Computed values

LDA (VWN) gives LuAg2In [I4/mmm] a density of states within about 0.4 eV of the Fermi level of 0.344 states/eV per atom.
HSE06 predicts that Pt4Ni [C2/m, No. 12] (remark: doubtful: the cell isn't fully relaxed) has a density of states within about 0.4 eV of the Fermi level of 0.521 states/eV per atom, a spin polarisation near the Fermi level of -26.74 % and a largest spin moment on one atom of 1.360 μB.
r²SCAN predicts that PtPd3Mn4 [I4/mmm, No. 139] (-3.6% [100] uniaxial strain) has a density of states within about 0.4 eV of the Fermi level of 0.352 states/eV per atom, a highest zone-centre vibration of the computed cell of 237.7 cm⁻¹, a largest spin moment on one atom of 4.177 μB and a uniaxial stress, positive in tension of -4.798 GPa.
TPSS predicts that Co4Hf3V [Im-3m, No. 229] has a density of states within about 0.4 eV of the Fermi level of 0.689 states/eV per atom, a spin polarisation near the Fermi level of 67.36 % and a largest spin moment on one atom of 1.583 μB.
LDA gives Bi3S3Se2 [I4/mmm, No. 139] a density of states within about 0.4 eV of the Fermi level of 0.496 states/eV per atom.
PBEsol+SOC gives Pt2Cu3Ni3 [Fmmm, No. 69] a density of states within about 0.4 eV of the Fermi level of 1.349 states/eV per atom, a largest spin moment on one atom of 0.369 μB and a largest orbital moment on one atom, in size of 0.035 μB.
WC predicts that Hf2Nb2NiPd [P4mm, No. 99] has a density of states within about 0.4 eV of the Fermi level of 0.807 states/eV per atom.
optPBE-vdW gives Sn4SeS5 [Pm] a density of states within about 0.4 eV of the Fermi level of 0.432 states/eV per atom and an energy of mixing from Sn2Se3 and Sn2S3 in the R-3m structure of -1.108 meV/atom.
rVV10 predicts that NiCoS2 [P-4m2, No. 115] (+1% [100] uniaxial strain) has a density of states within about 0.4 eV of the Fermi level of 1.011 states/eV per atom, a highest zone-centre vibration of the computed cell of 319.6 cm⁻¹, a largest spin moment on one atom of 1.305 μB, an energy relative to the unstrained cell of 0.611 meV/atom and a uniaxial stress, positive in tension of 0.942 GPa.
HSE03 predicts that TiNbMoGa [Cmm2, No. 35] has a density of states within about 0.4 eV of the Fermi level of 0.385 states/eV per atom.
PBEsol predicts that ZrTiNbN3 [P312, No. 149] has a density of states within about 0.4 eV of the Fermi level of 0.518 states/eV per atom, a shear modulus (Hill average) of 168.5 GPa, a Young's modulus (Hill average) of 420.8 GPa, an elastic constant C11 of 475.7 GPa, an elastic constant C12 of 131.5 GPa and an elastic constant C13 of 179.1 GPa.
r²SCAN predicts that CaIrFeGe2 [F222, No. 22] has a density of states within about 0.4 eV of the Fermi level of 0.542 states/eV per atom, a spin polarisation near the Fermi level of -11.99 % and a largest spin moment on one atom of 2.816 μB.
LDA predicts that Sc3Ni2Zn [P4/mmm] has a density of states within about 0.4 eV of the Fermi level of 0.747 states/eV per atom.
r²SCAN predicts that Cu2HgGeTe3Se [Cm, No. 8] has a density of states within about 0.4 eV of the Fermi level of 0.123 states/eV per atom and a highest zone-centre vibration of the computed cell of 235.1 cm⁻¹.
BEEF-vdW gives ordered MoGe0.25Si1.75 [Pmm2, No. 25] a density of states within about 0.4 eV of the Fermi level of 0.134 states/eV per atom.
r²SCAN predicts that ordered Sc3Pt2Al0.5Ga0.5 [C2/m, No. 12] has a density of states within about 0.4 eV of the Fermi level of 0.549 states/eV per atom, a highest zone-centre vibration of the computed cell of 381.5 cm⁻¹ and an energy of mixing from Sc3Pt2Al and Sc3Pt2Ga in the Immm structure of 0.925 meV/atom.